Q: What does r²SCAN give for a free-standing (010) slab, 1.17 nm thick, of NiSi in Pnma, #62 (slab of 7 atomic layers, ordered N adlayer (3.5 atoms/nm²) on the top surface) (remark: not checked against measurements)?
A: The adsorption energy per N atom relative to ½ N2 (negative = bound, no ZPE) is -1.14 eV.

Q: What does PBEsol on rescaled r2SCAN geometries give for a free-standing (0001) slab, 1.07 nm thick, of Ru in P63/mmc, #194 (slab of 5 atomic layers, ordered N adlayer (7.9 atoms/nm²) on the top surface) (remark: not checked against measurements)?
A: The adsorption energy per N atom relative to ½ N2 (negative = bound, no ZPE) is -0.92 eV.

Q: What does r²SCAN give for a free-standing (110) slab, 1.09 nm thick, of Ir in Fm-3m, #225 (slab of 8 atomic layers, ordered N adlayer (9.5 atoms/nm²) on the top surface) (remark: not checked against measurements; the adsorbed layer is unstable against desorbing as molecules; for the clean film: magnetic here, unlike the bulk, perhaps spuriously)?
A: The adsorption energy per N atom relative to ½ N2 (negative = bound, no ZPE) is 0.59 eV.

Task: estimate the PBEsol on rescaled r2SCAN geometries result for a free-standing (110) slab, 0.63 nm thick, of AlRu in Pm-3m, #221 (slab of 3 atomic layers, ordered N adlayer (7.9 atoms/nm²) on the top surface) (remark: not checked against measurements).
Answer: adsorption energy per N atom relative to ½ N2 (negative = bound, no ZPE) -0.29 eV

Task: estimate the r²SCAN result for a free-standing (111) slab, 3.07 nm thick, of CoSi2 in Fm-3m, #225 (30-atomic-layer slab, Si-terminated on both sides, unrelaxed spacing of 0.77 Å to the subsurface Co layer, ordered N adlayer of 8.2 atoms/nm² on the top surface) (remark: not checked against measurements; the adsorbed layer is unstable against desorbing as molecules).
Answer: adsorption energy per N atom relative to ½ N2 (negative = bound, no ZPE) 1.27 eV